| Compound | Symmetry | Method | Distance to the next valence band [eV] |
|---|---|---|---|
| bismuth tellurobromide | P6_3mc, #186 | r2SCAN+rVV10 | 0.41 |
| K2CdZn2O4 | C2/m | DFT-r2SCAN | 0.51 |
| C12H10N4O2 | P2_1/c, #14 | r2SCAN+rVV10 | 0.00 |
| copper mercury oxide (Cu2HgO) | I4_1/amd, #141 | DFT-r2SCAN | 0.00 |
| rubidium erbium yttrium sulfide (Rb3ErY2S6) | C2/m, #12 | r2SCAN+rVV10 | 0.00 |
| cesium lanthanum yttrium telluride (Cs3La2YTe6) | C2/m, #12 | r2SCAN+rVV10 | 0.00 |
| Li2CdGeCl6 | R3 | DFT-r2SCAN | 1.12 |
| C10H10CdCl4N2 | C2/c, #15 | r2SCAN+rVV10 | 0.00 |
| barium tin phosphide (BaSn2P2) | P4_2mc, #105 | r2SCAN+rVV10 | 0.13 |
| calcium magnesium antimonide (CaMg5Sb4) | P-3m1, #164 | r2SCAN+rVV10 | 0.20 |
| rubidium scandium hafnium telluride (Rb2Sc2HfTe6) | C2/m, #12 | r2SCAN+rVV10 | 0.00 |
| C10H10Ag3N3O12S2 | Pc, #7 | r2SCAN+rVV10 | 0.00 |
| LiZrNiAl intermetallic | F-43m, #216 | DFT-r2SCAN | 0.42 |
| titanium(IV) iodate | P-1, #2 | DFT-r2SCAN | 0.09 |
| La2MoO4(SeO3)2 | P-1, #2 | DFT-r2SCAN | 0.05 |
| lithium rhenium hydride (Li3ReH8) | I-42m, #121 | DFT-r2SCAN | 2.69 |
| C20H42S2 | P-1 | r2SCAN+rVV10 | 0.50 |
| C10H8N2O4S | P-1, #2 | r2SCAN+rVV10 | 0.00 |
| C14H8O2N2Br2 | P-1, #2 | r2SCAN+rVV10 | 0.19 |
| goosecreekite (CaAl2Si6O16·5H2O) | - | DFT-r2SCAN | 0.00 |
| K2CeSb2S6 | C2/m, #12 | r2SCAN+rVV10 | 0.44 |
| potassium sodium carbide (KNaC2) | Pnma, #62 | DFT-r2SCAN | 0.00 |
| Rb2NaLiO2 | Ibam | r2SCAN+rVV10 | 0.00 |
| strontium palladium oxide (Sr2PdO3) | Immm, #71 | DFT-r2SCAN | 0.05 |
| lanthanum titanium tantalum oxide (LaTiTaO6) | C2, #5 | DFT-r2SCAN | 0.02 |
| C12H16N2O4S | C2, #5 | r2SCAN+rVV10 | 0.01 |
| magnesium gallate | Cm, #8 | DFT-r2SCAN | 0.00 |
| strontium platinum titanium oxide (Sr2PtTiO6) | P2_1/c, #14 | DFT-r2SCAN | 0.00 |
| sodium indium bromide (NaIn5Br6) | C2/m, #12 | r2SCAN+rVV10 | 0.46 |
| Ca3Be6(B3O10)(BO3)2F | P6_3/m, #176 | DFT-r2SCAN | 0.41 |
| Ag2BeSiSe4 | I-4, #82 | DFT-r2SCAN | 0.24 |
| magnesium zinc nitride (Mg2ZnN2) | I4/mmm, #139 | DFT-r2SCAN | 0.00 |